DFT results

formula & symmetry & system & method & result \\
\hline
Ta$_5$NbN$_6$ & P$\bar{6}$, #174 & - & SevenNet-0 (machine-learned potential) & elastic tensor component C$_{44}$ 108.5 GPa \\
Ga2NAs & P3m1 & - & GGA-PBE & crystallographic density D$_x$ 5.460 g cm⁻³; average nearest-neighbor distance ⟨d$_{NN}$⟩ 2.118 angstrom; a-axis lattice constant 3.625 angstrom; length of lattice vector c 6.102 angstrom; average of the 4 shortest interatomic distances from the N site 2.110 angstrom \\
quartz (silica) & P3$_1$21, #152 & (11$\bar{2}$0) biaxial strain, ε = +1% & LDA & strain energy 0.791 meV per atom; mean biaxial stress (tension positive) 1.123 GPa \\
GaAlAsSb & R3m, #160 & under uniaxial strain of +1.5% in the [0001] direction, other dimensions fixed & GGA-PBEsol & computed VBM–CBM gap 0.31 eV \\